Q: What does r²SCAN give for the (001) face of NiGa4 (I4/mmm) (spin polarization neglected)?
A: The work function is 3.76 eV.

Q: What does r²SCAN give for the (102) face of Ir6BeGa4Al (P21)?
A: The work function is 4.86 eV.